Simulation summary

atomic H adsorbed on Cu(100), with half a layer of Cl in fourfold hollows (c(2×2)), coverage 0.99 per nm²
functional: r²SCAN+rVV10
remark: not checked against measurements
binding energy to the surface (negative if bound): -2.33 eV
adsorption energy using one-half the total energy of free H2 as the zero: 0.00 eV

indium interstitial in amorphous Si4O5N2, Fermi level at mid-gap
functional: r²SCAN+rVV10 on r²SCAN geometries
remark: not checked against measurements; a learned potential made the glass
q of the most stable charge state: 1 e

bare Ru(0001), tetrakis(dimethylamido)hafnium adsorbed on a full inhibitor layer of isopropanol (bound by iPrOH → C3H7O* + ½ H2; 3.8 per nm²), 1.57 nm² cell
functional: r²SCAN+rVV10
min. d(H···H) between adsorbate and inhibitor: 2.16 Å
vertical distance of the precursor's Hf above the undisturbed layer's highest heavy atom: 3.7 Å
Bader charge of the adsorbate: 0.02 e

BN (space group F-43m), coherent twin boundary on (111), a rotation twin, under 3% compressive strain along the plane's normal, counting the work against that constant stress, repeated every 34 Å
functional: DFT (r2SCAN)
remark: not checked against measurements; a shift away from the gap comes only from the repetition
calculated band gap reduction: -0.067 eV
valence-band offset relative to the perfect crystal (positive when the edge is higher): -0.008 eV
conduction band offset relative to the perfect crystal (positive upward): 0.058 eV

the aqueous equilibrium N2H6²⁺ ⇌ N2H5⁺ + H⁺, ligand, in any protonation state: hydrazine
functional: ωB97M-V/SMD//B3LYP-D4 with 12 explicit outer waters plus a DLPNO-CCSD(T) correction found without them
remark: the method's mean absolute error on like measurements is 1.0 log units
pK_a at 25 °C: -1.0

SiH2CH3* dissociation into CH3* and SiH2* on Ni(111)
functional: rev-vdW-DF2
stretched C-Si bond length in the TS geometry (bond breaking): 2.38 Å
imaginary frequency of the transition state (magnitude, rigid slab): 178 cm⁻¹
net Bader charge on the adsorbate in the activated complex: 0.28 e
zero-point energy correction to the forward activation energy: -0.02 eV

unsaturated bond on a Si atom bonded to three O atoms, close to the interface of SiO2 on Si(110), 4.3 Å into the amorphous SiO2 from interface 2, total charge 0, reaction: Si• + HF → Si-F + H
functional: LC-ωPBE
remark: one path at one site in one model; the released atom ends up bonded, not free; may include a change elsewhere in the stack; not checked against measurements
ETS − E(DB⁰) − E(HF, gas): 0.90 eV
total-energy change from separated reactants to separated products: -1.04 eV

OSiMe3/OH-terminated a-SiO2 (2.1 and 2.1 groups/nm², respectively), band of the O-H stretch of weakly hydrogen-bonded OH bonded to Si (2 modes per cell), 1.5 nm² cell
functional: r²SCAN+rVV10
remark: one small patch, and a learned potential made the glass
mean bond distance of the stretching bonds: 0.966 Å
Cartesian interatomic force constant along the bond: 47.7 eV/Å²
hydrogen-bonding distance r(H···O): 2.25 Å

Rh (space group Fm-3m), Ca substituting for Rh at the unstable stacking fault for 1/6[11-2] slip on (111)
functional: DFT (r2SCAN)
remark: not checked against measurements
ΔE_seg (site adjacent to the fault plane, nearest position, negative = segregation favored): -0.292 eV
change in fault energy per 1% of sites, estimated for a dilute random solid solution: -18.0 mJ/m²

an adlayer of NH3 on Al-terminated γ-TiAl(110), 1.37 nm² cell
functional: harmonic free energies on optB88-vdW//rev-vdW-DF2
remark: not checked against measurements; rough, and ignores reactions
equilibrium areal density of the adsorbate at 200 °C and a NH3 pressure of 10 Pa: 0.0 per nm²
equilibrium areal density of the adsorbate at 300 °C and a NH3 pressure of 10 Pa: 0.0 per nm²
equilibrium areal density of the adsorbate at 400 °C and a NH3 pressure of 10 Pa: 0.0 per nm²

(111) surface of iridium with 25% of its fcc hollows occupied by oxygen in a 2×2 superstructure, surface Ir atom (bonded to 9 Ir, and to O of the adsorbate; 1.2 Å below the adsorbate-free surface's top heavy atom) beside intact adsorbed O3, coverage 0.98 per nm²
functional: RPBE ΔSCF on r²SCAN+rVV10 geometries
remark: at best metastable, as a reacted form is lower
Ir 4f7/2 core-level binding energy relative to EF (calibrated against one experimental peak): 60.78 eV
Ir 4f7/2 relative binding energy (substrate line set to zero): -0.03 eV

reaction Pt(CH3)3Cp(g) + 1/2 Si2H6(g) → PtSi(s) + CpH(g) + 3/2 C2H4(g) + 5/2 H2(g)
functional: ωB97M(2) with measured sublimation enthalpies and rev-vdW-DF2's formation energy of the solid
remark: the same calculation in ωB97M-V missed its lab check
298 K reaction enthalpy: -1.52 eV